Calculated properties

SrScPt2Ga2 (space group P-3m1) was studied in HSE06, where its lowest optical phonon frequency at Γ (imaginary shown as negative) equals 62.26 cm-1.

Within PET-OMat-S (machine-learned potential), CdCu4In (space group F-43m) is found to have a lowest optical phonon frequency at Γ (imaginary shown as negative) of 75.80 cm-1.

AsBaBiO6 (space group P312) was studied in SevenNet-0 (machine-learned potential), where its lowest optical phonon frequency at Γ (imaginary shown as negative) equals 87.56 cm-1.

Fe6Ti5V (space group Immm) was studied in SevenNet-l3i5 (machine-learned potential), where its lowest optical phonon frequency at Γ (imaginary shown as negative) equals 115.4 cm-1.

Al2GaP3 (space group P3m1) (uniaxial strain ε = +1.6% along [0001]) was studied in PBEsol+D3(BJ), where its lowest optical phonon frequency at Γ (imaginary shown as negative) equals 78.52 cm-1.

NbSi4C5 (space group R3m) was studied in MACE-MPA-0 (machine-learned potential), where its lowest optical phonon frequency at Γ (imaginary shown as negative) equals 87.88 cm-1.

Within PET-OMat-S (machine-learned potential), AuCrPPt4 (space group P4/mmm) is found to have a lowest optical phonon frequency at Γ (imaginary shown as negative) of 51.23 cm-1.

BaMg2O7Si2 (space group C2/c) (uniaxial strain ε = -2% along [100]) was studied in PBEsol, where its lowest optical phonon frequency at Γ (imaginary shown as negative) equals 60.34 cm-1, its one-third of the trace of the high-frequency dielectric tensor equals 2.959 and its direction-averaged n(0) equals 1.720.

Within SevenNet-0 (machine-learned potential), Al4PtSc2Sn2 (space group I4/mmm) is found to have a lowest optical phonon frequency at Γ (imaginary shown as negative) of 35.78 cm-1.

Al2ZrO5 (space group Cmcm) was studied in r²SCAN, where its lowest optical phonon frequency at Γ (imaginary shown as negative) equals -55.46 cm-1, its one-third of the trace of the high-frequency dielectric tensor equals 3.441 and its direction-averaged n(0) equals 1.855.

Within PET-OMat-S (machine-learned potential), GdAu2Ge2 (space group I4/mmm) is found to have a lowest optical phonon frequency at Γ (imaginary shown as negative) of -33.18 cm-1.

Hf3O8Zr (space group Amm2) was studied in PBEsol, where its lowest optical phonon frequency at Γ (imaginary shown as negative) equals 82.50 cm-1, its one-third of the trace of the high-frequency dielectric tensor equals 5.282 and its direction-averaged n(0) equals 2.298.

S6Sn7Te (space group R-3m) was studied in PET-MAD-S 1.6 (machine-learned potential), where its lowest optical phonon frequency at Γ (imaginary shown as negative) equals -71.30 cm-1.

Within MACE-MPA-0 (machine-learned potential), Fe5GaNi6 (space group C2/m) is found to have a lowest optical phonon frequency at Γ (imaginary shown as negative) of 107.6 cm-1.

Within MACE-MPA-0 (machine-learned potential), Ag7Ni (space group I4/mmm) is found to have a lowest optical phonon frequency at Γ (imaginary shown as negative) of 74.60 cm-1.

Au4Bi3Ga3 (space group P3m1) was studied in PBEsol, where its lowest optical phonon frequency at Γ (imaginary shown as negative) equals 18.45 cm-1.

AsC2PbV4 (space group P-6m2) was studied in PET-OMat-S (machine-learned potential), where its lowest optical phonon frequency at Γ (imaginary shown as negative) equals 67.42 cm-1.

Within GFN1-xTB (tight binding), Ir7Ta (space group Fm-3m) is found to have a lowest optical phonon frequency at Γ (imaginary shown as negative) of 87.03 cm-1.

NiTi8 (space group I4/mmm) was studied in MACE-MPA-0 (machine-learned potential), where its lowest optical phonon frequency at Γ (imaginary shown as negative) equals -80.70 cm-1.

AlCo7MoTa3 (space group P3m1) was studied in EAM (force field), where its lowest optical phonon frequency at Γ (imaginary shown as negative) equals 33.43 cm-1.

Within PET-OMat-S (machine-learned potential), I4Li2Mg (space group Cmmm) is found to have a lowest optical phonon frequency at Γ (imaginary shown as negative) of 43.41 cm-1.

Within SevenNet-0 (machine-learned potential), Nb5Zr2 (space group I4/mmm) is found to have a lowest optical phonon frequency at Γ (imaginary shown as negative) of 36.83 cm-1.

AsBiGe6 (space group R3m) was studied in PET-OMat-S (machine-learned potential), where its lowest optical phonon frequency at Γ (imaginary shown as negative) equals 16.83 cm-1.

S2ScTl (space group R-3m) was studied in r²SCAN, where its lowest optical phonon frequency at Γ (imaginary shown as negative) equals 52.64 cm-1.

Within r²SCAN, AlRu3U2 (space group P63/mmc) is found to have a lowest optical phonon frequency at Γ (imaginary shown as negative) of -52.12 cm-1.

AuNi4Ti (space group F-43m) was studied in EAM (force field), where its lowest optical phonon frequency at Γ (imaginary shown as negative) equals 72.71 cm-1.

Ba2BiKO5 (space group Immm) was studied in SG4, where its lowest optical phonon frequency at Γ (imaginary shown as negative) equals -25.43 cm-1, its one-third of the trace of the high-frequency dielectric tensor equals 4.313 and its direction-averaged n(0) equals 2.077.

AlPt5 (space group P4/mmm) was studied in PBEsol, where its lowest optical phonon frequency at Γ (imaginary shown as negative) equals 52.45 cm-1.

C4H5N3O2 (space group P1) was studied in HSE06+D3(BJ), where its lowest optical phonon frequency at Γ (imaginary shown as negative) equals 66.38 cm-1.

Ba2SrAlO (space group P4/mmm) was studied in HSE06, where its lowest optical phonon frequency at Γ (imaginary shown as negative) equals 54.42 cm-1.

AsAt3 (space group R-3) was studied in rev-vdW-DF2, where its lowest optical phonon frequency at Γ (imaginary shown as negative) equals 31.89 cm-1.

Within SevenNet-l3i5 (machine-learned potential), AlFeRe (space group I4mm) (remark: doubtful: it relaxed to a cell whose proportions differ from the given one's by over 8%) is found to have a lowest optical phonon frequency at Γ (imaginary shown as negative) of 149.9 cm-1.